Compound  Symmetry  Case  Theory  Remark  Result
Cs1 Li1 O4 Se1  F-43m  -  r2SCAN  doubtful  hole conductivity effective mass (directional harmonic mean) 2.808 m_e
V-Ir-Al compound V2Ir3Al  P4/mmm  Ga incorporated on the Al sublattice, sublattice concentration 1/4  PBEsol  -  density of states within about 0.4 eV of the Fermi energy 0.778 states/eV per atom
Ge1 O6 Sn2 Zn1  R3  Bi incorporated on the Ge sublattice, sublattice concentration 1/4  r2SCAN  -  lattice parameter along the a axis 5.481 angstrom; lattice parameter c 14.20 angstrom; mean dopant-site bond length (CN = 6) 2.404 angstrom; atomic volume change ΔΩ/Ω0 3.064 %
Zr3Zn4Se  I4/mcm  S substituting for Se, 1 in 4  r2SCAN  -  lattice parameter along the a axis 7.369 angstrom; lattice parameter c 10.25 angstrom; mean dopant-site bond length (CN = 6) 2.628 angstrom; atomic volume change ΔΩ/Ω0 -0.898 %
PdF4  -  (100) film, about 12 Å thick, with Br for the outermost F  PBEsol  -  VBM depth below vacuum 7.4 eV
La5Ti2O12  C2/m  neutral La vacancy (site 2 of 3), 38-atom cell, from the pure elements  PET-OMat-S (machine-learned potential)  -  defect formation energy 13.3 eV
hafnium zirconium nitride (Hf3Zr6N)  Cmc21  (110) face, 8.3 Å slab  r2SCAN+SOC  -  work function φ 3.6 eV
CaMnF6  C2/m  (010) surface, 11.4 Å film  HSE06  -  average nearest-neighbor distance 1.846 angstrom; distance between the top and bottom atomic planes of the slab 11.35 angstrom; minimum interatomic distance 1.724 angstrom
barium chromium sulfide (BaCrS2)  P4/nmm  (001) face, 9.0 Å slab  PBEsol  -  density of states within about 0.2 eV of the Fermi energy 0.178 states/eV per atom; spin polarization around the Fermi energy 37.60 %; maximum spin magnetic moment on a single atom 3.156 Bohr magnetons
Sr-Zn-In compound SrZn2In  R3m  neutral Zn vacancy (6-fold site), 32-atom supercell, referenced to the pure elements  PET-OMat-S (machine-learned potential)  -  defect formation energy 0.8 eV
hafnium manganese boride (Hf2MnB2)  P4/mbm  (101) face, 4.4 Å slab  PBEsol+DMFT  -  long-time d-shell moment in the paramagnet (maximum over sites) 0.571 Bohr magnetons; largest instantaneous d-shell moment m_inst 1.985 Bohr magnetons; mass enhancement factor 1.341
rubidium magnesium iridium chloride (RbMgIrCl6)  P312  neutral Rb self-interstitial, supercell size: 27 atoms  r2SCAN+D3(BJ)-ATM  -  net spin magnetisation per cell 1 Bohr magnetons; maximum spin magnetic moment on a single atom 0.223 Bohr magnetons